Q: What does r2SCAN+rVV10 give for wurtzite Al0.75Sc0.25N doped with 12.5% In on the cation sites (no applied stress, one SQS realization with cell contents Al30Sc12In6N48)?
A: The mean Born effective charge of Al (perpendicular to c) is 2.62 e, the mean Born effective charge of Al (along c) is 2.73 e, the mean Born effective charge of In (perpendicular to c) is 2.70 e, the mean Born effective charge of In (along c) is 2.89 e, the mean Born effective charge of Sc (perpendicular to c) is 2.99 e and the mean Born effective charge of Sc (along c) is 3.26 e.

Q: What does transition-state theory on optB88-vdW//r2SCAN+rVV10 give for the reaction O-H* + MoOCl4 → O-MoOCl3* + HCl at a full inhibitor layer of acetic acid (bound by AcOH + OH* → C2H3O2* + H2O; 3.4 per nm²), less one molecule per cell, on amorphous SiO2 with 4.1 OH per nm² (1.45 nm² cell, gas at 10 Pa) (remark: not checked against measurements; one patch of a glass that a learned potential made; the slab has a lower form; with estimated vibrations)?
A: The Arrhenius activation energy of the reaction from the adsorbed state (400 °C) is 1.07 eV, the log10 of the rate constant of the reaction from the adsorbed state in s⁻¹ (400 °C) is 5.2, the log10 of the reverse rate constant in s⁻¹ (400 °C) is 6.9 and the log10 of the reaction probability per collision (400 °C) is -4.8.

Q: What does PBE0-D3(BJ)/SMD//B3LYP-D4 with no outer waters give for the aqueous conversion of [Zn(NH3)2(H2O)4]²⁺ (octahedral, singlet) to [Zn(NH3)2(H2O)2]²⁺ (tetrahedral, singlet) (water gained or lost referenced to the liquid) (remark: not checked against measurements)?
A: The standard Gibbs energy change at 25 °C is -8.7 kJ/mol.

Q: What does HISS give for an As dangling bond (backed by one As, one Ga and one In) with O in place of the As near the interface of Al2O3 on As-terminated In0.5Ga0.5As(001) (0.9 Å inside the In0.5Ga0.5As from interface 1, where its top As-terminated (001) surface meets Al2O3) (remark: one site in one model; the same calculation in HSE06 missed its lab check)?
A: The transition level above valence band of In0.5Ga0.5As (+1/0) is 0.11 eV.

Task: estimate the rev-vdW-DF2 result for the band of the C-H stretch of CH bonded to two C (the lower in wavenumber of 2 such; 2 modes per cell) at the reacting site after the step O-H* + Hf(MeCp)2Me(OMe) → O-Hf(MeCp)2(OMe)* + CH4 on hydroxylated α-Al2O3(0001), with 15.3 bridging OH per nm² (1.4 nm² cell) (remark: such values missed their lab check in r2SCAN+rVV10; the product may have lower forms).
Answer: harmonic wavenumber (intensity-weighted mean) 3092 cm-1

Task: estimate the transition-state theory on rev-vdW-DF2//r2SCAN+rVV10 result for the reaction SiH3CH3(g) → SiH2CH3* + H* (dissociative adsorption) at two neighbouring rebonded atoms at a step's foot (bare Si and bare Si) on clean Si(001)-(2×1) with rebonded SB steps (4.73 nm² surface cell) (remark: r2SCAN+rVV10 missed its lab check on barriers; the steps were kept buckled, though a level form with spins is lower in some methods).
Answer: log10 of the rate of crossing the barrier in s⁻¹ (from the gas at 1 Torr, per free site, 400 °C) 4.0, log10 of the rate of crossing the barrier in s⁻¹ (from the gas at 1 Torr, per free site, 600 °C) 3.6, log10 of the rate of crossing the barrier in s⁻¹ (from the gas at 1 Torr, per free site, 800 °C) 3.4 and log10 of the rate of crossing the barrier in s⁻¹ (from the gas at 1 Torr, per free site, 1000 °C) 3.2

Task: estimate the r2SCAN result for an O atom (bonded to 2 In and 1 Ga; 3.58 Å from the defect) at interstitial H (charge -1; as a hydroxyl; nearest metals In at 2.4 Å, In at 2.7 Å, In at 2.7 Å, In at 2.8 Å and In at 3.0 Å) in a-In-Ga-O (cation ratio In:Ga = 1:2) (remark: not checked against measurements; a learned potential made the glass; it may ionize in a larger cell; metals trap two of the electrons, and in HSE06 such forms are almost never as stable as charge +1; includes a lasting rearrangement of the glass; without the cell's charged background, about 0.2 eV higher per unit of positive charge; with the core hole its sign may differ).
Answer: initial-state O 1s binding-energy shift (relative to its element's mean in the defect-free film) -0.23 eV and initial-state O 1s binding-energy shift (relative to the same atom without the defect) 0.10 eV

Q: What does HSE06 on r2SCAN geometries give for an O atom (neighbours Ga at 1.85 Å (which has 3 O), Ga at 1.88 Å (5 O), Zn at 2.11 Å (4 O), Zn at 2.14 Å (5 O); 3.43 Å from the defect) at an O vacancy (charge +1; the missing O was bonded to 1 In, 1 Ga and 1 Zn; nearest metals Ga at 1.9 Å, Zn at 2.1 Å, Zn at 2.6 Å, In at 3.0 Å and Ga at 3.7 Å) in amorphous oxide with a metal composition of In:Ga:Zn = 2:1:2 (remark: a learned potential made the glass; this form is never the stable one in HSE06)?
A: The net s spin on the atom (in its PAW sphere) is 0.004 electrons and the net p spin on the atom (in its PAW sphere) is 0.050 electrons.